We ran DFT (PBEsol) on LiVSe2 in R3m and found that its bulk modulus is 70 GPa.
When TaPt14Cu in P4/mmm is calculated with hybrid DFT (HSE06), the bulk modulus is 266 GPa.
When MgCu2SiSTe3 in Cm is calculated with DFT (PBEsol), the bulk modulus is 60 GPa.
When Pd2CoNi3Sn8 in P1 is calculated with MACE-MPA-0 (machine-learned potential), the bulk modulus is 96 GPa.
When Nb6Zn2MgIn3 in I4mm is calculated with PET-OMat-S (machine-learned potential), the bulk modulus is 126 GPa.
When NbAu4Ag in P4/mmm is calculated with DFT (PBEsol), the bulk modulus is 167 GPa.
When Cu4Zn5 in I4/mmm is calculated with SevenNet-l3i5 (machine-learned potential) (remark: doubtful: it relaxed to a cell whose proportions differ from the given one's by over 8%), the bulk modulus is 115 GPa.
We ran DFT (r2SCAN) on WMo4Al in P-1 and found that its bulk modulus is 243 GPa.
We ran DFT (r2SCAN) on Mn4Ir3PtSn4 in P-43m (remark: not the ground state) and found that its bulk modulus is 126 GPa.
We ran DFT (PBEsol) on ScAl3N4 in P-43m and found that its bulk modulus is 183 GPa.
When LiB6C in Amm2 is calculated with PET-MAD-S 1.6 (machine-learned potential), the bulk modulus is 170 GPa.
When AgBS2 in P21 is calculated with PET-OMat-S (machine-learned potential), the bulk modulus is 25 GPa.
When Zr6C4NO in C2/m is calculated with MACE-MPA-0 (machine-learned potential), the bulk modulus is 249 GPa.
We ran DFT (r2SCAN) on SrAuBi in F-43m and found that its bulk modulus is 50 GPa.
When Cs3InBr4 in I4/mmm is calculated with DFT (r2SCAN), the bulk modulus is 14 GPa.
We ran SevenNet-0 (machine-learned potential) on ZrMo2B4 in Immm and found that its bulk modulus is 261 GPa.
We ran DFT (PBEsol) on SrNiSi in P213 and found that its bulk modulus is 76 GPa.
We ran DFT (PBEsol) on SrPb5Te6 in P-31m and found that its bulk modulus is 41 GPa.
When Ti6WCo5 in Immm is calculated with MACE-MPA-0 (machine-learned potential), the bulk modulus is 179 GPa.
When BaMg3Ga2 in C2/m is calculated with MACE-MPA-0 (machine-learned potential), the bulk modulus is 33 GPa.
When Hf2SSe3 in P21/m is calculated with rVV10, the bulk modulus is 36 GPa.
We ran MACE-MPA-0 (machine-learned potential) on Y2ZrSb3 in I4/mmm and found that its bulk modulus is 66 GPa.
When Sr3LiPd3 in Cmcm is calculated with DFT (PBEsol), the bulk modulus is 46 GPa.
When Sc3PdO in I4/mcm is calculated with SevenNet-l3i5 (machine-learned potential), the bulk modulus is 90 GPa.